Compound & Space group & Case & Theory & Remark & Result \\
\hline
amorphous In-Ga oxide (In:Ga = 1:2) & - & O atom (bonded to 1 In and 2 Ga; 2.84 Å from the defect) at interstitial H (charge +1; as a hydroxyl; nearest metals Ga at 2.3 Å, In at 2.4 Å, In at 2.6 Å, Ga at 2.7 Å and In at 2.9 Å) & LAK on r2SCAN geometries & such values missed their lab check; a learned potential made the glass & ¹⁷O NMR quadrupolar coupling parameter C_Q 5.20 MHz \\
beta-Ga2O3 & C2/m & Be on Ga's site next to Cl on O's site, in its lowest form at each charge & DD-r2SCAN & the spin is unsure; not checked against measurements & E(+2/+1) - E$_{VBM}$ 0.78 eV; pressure coefficient of the (+2/+1) transition level relative to the valence band maximum 5 meV/GPa; ∂(E$_{CBM}$ − ε(+2/+1))/∂P 40 meV/GPa \\
AlRu & Pm-3m & rhenium diffusion via vacancies, substitutional on the Al site, paired with V_Al & r2SCAN & - & Bader atomic charge of rhenium in the transition-state configuration 0.36 e; magnetic moment of Re at the transition state 0 μ_B; V$_{rel}$ (saddle point) 3.6 Å3; minimum Re-Ru distance at the transition state 2.32 Å \\
NTa$_{2}$ & P-3m1 & random distribution of Ru on the Ta sublattice, 12.1 defects per 100 lattice sites, i.e. 18% of the Ta sublattice, static lattice, directionally averaged & r2SCAN + Kubo-Greenwood on PBEsol geometries & - & ρ$_{0}$ 154 μΩ-cm; concentration-normalised residual resistivity of the defects 13 μΩ cm per % of sites \\
polar orthorhombic (Pca21) ZrO2 with La on 9.38% of the cation sites and V on 9.38% of the cation sites & - & stress-free, one quasi-random Zr26La3V3O64 cell, uniform polarization reversal with oxygen crossing the cation planes, through Pbcm & HSE06 on r2SCAN+rVV10 geometries & not checked against measurements; the polar phase is strongly distorted & transition-state energy for polarization switching, relative to the initial polar state 136.1 meV per formula unit \\
α-cristobalite SiO$_{2}$(101) slab bearing 4.9 single silanols (≡Si-OH) per square nanometer of surface & - & band of the N-C stretch of CH3 bonded to N (one mode per cell) at the reacting site after the step O-HfCl3* + MeNH2 → O-HfCl2(NHMe)* + HCl (earlier: HfCl4 binds at O-H and loses Cl as HCl), slab model with a cell area of 1.6 nm² & r2SCAN+rVV10 & not checked against measurements; the product may have lower forms & surface-normal component of the infrared intensity per cell 82 km/mol \\
amorphous HfO$_{2}$ bearing 6.7 OH groups per square nanometer & - & Ti atom (in C9H21O3Ti; bonded to 3 O, and to 2 O of the surface) of the adsorbed product of the step O-H* + Ti(OiPr)4 → O-Ti(OiPr)3* + iPrOH, adsorbed at a surface density of 0.84 × 10¹⁴ per cm² & r2SCAN ΔSCF on r2SCAN+rVV10 geometries & not checked against measurements; one small patch, and a learned potential made the glass; the product may have lower forms; less sure for a transition metal in a compound & core-level Ti 2p3/2 binding-energy shift (relative to Ti bonded to 4 O in gaseous Ti(OiPr)4) -0.56 eV; initial-state part of the Ti 2p3/2 shift (relative to Ti bonded to 4 O in gaseous Ti(OiPr)4) 0.43 eV; final-state (screening) part of the Ti 2p3/2 shift (relative to Ti bonded to 4 O in gaseous Ti(OiPr)4) -0.99 eV \\
Rh self-interstitial diffusion along the Σ3 (112)[1-10] symmetric tilt GB in CsCl-type RhAl & - & - & RPBE & not checked against measurements & migration barrier in the easiest direction minus the bulk's, plus the segregation energy -1.94 eV \\
Co interstitial in a-Y$_{2}$Si$_{2}$O$_{7}$ & - & -1 charge state, Fermi level at the middle of the gap, averaged over supercells using the most stable site in each & PBEsol on r2SCAN geometries & not checked against measurements; a learned potential made the glass; the glass settled further in some cells & solution energy referenced to bulk Co 4.13 eV; insertion energy relative to an isolated Co atom -1.69 eV \\
a parallel bilayer of GaS in AbbA BccB stacking & - & at -2% biaxial strain, sites lettered from the bottom, anions in capitals & rev-vdW-DF2 with spin-orbit coupling & not checked against measurements & mean on-site electrostatic potential of the top layer with respect to that of the bottom layer -18.2 mV \\
Ti at the [001] Σ17 (410) symmetric tilt GB in fcc Cu & - & on Cu sites, solute coverage 1.26 atoms/nm² & LDA + Landauer transport & the same calculation in r2SCAN missed its lab check on pure metals' clean boundaries; what a magnetic solute adds depends strongly on the functional; the functionals differ on the solute's moment; may not be converged; its magnetic state is unsure & excess specific resistance relative to the clean boundary 0.168 fΩ m²; area-specific resistance 0.294 fΩ m²; mean electron reflectance 25.1 %; conductance per area from the Landauer formula 0.8539 ×10¹⁵ S/m² \\
h-BN & P6$_{3}$/mmc & nitrogen-on-boron antisite defect paired with a silicon-for-boron substitution, at the measured lattice, charge +1, atom: N with 3 N at 1.46 to 1.49 Å, part of the defect & HSE06 ΔSCF on r2SCAN geometries & such values missed their lab check & N 1s core-level shift (CLS) referenced to the ideal bulk crystal 4.65 eV \\
van der Waals homobilayer of GeI$_{2}$ (twist angle θ = 0°, AbC BcA stacking) & - & site letters run upward through the stack, cations lowercase and anions uppercase & rev-vdW-DF2 & not checked against measurements & interlayer shear mode (SM) frequency for rigid layers 11.5 cm-1; interlayer breathing mode frequency in the rigid-layer approximation 24.6 cm-1 \\
rutile GeO$_{2}$ & P4$_{2}$/mnm & mercury-for-germanium substitution, total magnetization (μB): 0 for q = +2, 1 for q = +1 & r2SCAN & a lower electronic state was found; one charge would lose its carrier to a band; the carrier changes its orbital on the way; such barriers missed their lab check, and real ones can be far lower & hole capture barrier from Marcus theory (initial charge state +1) 0.51 eV \\
gaseous Mg(EtCp)(NH2) & - & name: amido(ethylcyclopentadienyl)magnesium & G0W0@ωB97X-D3(BJ)//ωB97X-D3(BJ) & not checked against measurements & ionisation energy of occupied level 14, counted from the highest, degenerate levels grouped 17.6 eV; ionisation energy of occupied level 15, counted from the highest, degenerate levels grouped 18.0 eV; ionisation energy of occupied level 16, counted from the highest, degenerate levels grouped 20.4 eV; ionisation energy of occupied level 17, counted from the highest, degenerate levels grouped 22.3 eV; ionisation energy of occupied level 18, counted from the highest, degenerate levels grouped 24.6 eV; ionisation energy of occupied level 19, counted from the highest, degenerate levels grouped 24.7 eV \\
zinc blende CdTe & - & sodium-for-cadmium substitution paired with a hydrogen interstitial, charge 0, atom: Te with 1 H at 1.66 Å and 3 Cd at 2.92 Å, 1.7 Å from the defect & r2SCAN & - & ground-state Bader charge of Te -0.12 e; Bader charge difference Δq of Te (defective minus pristine crystal) 0.49 e \\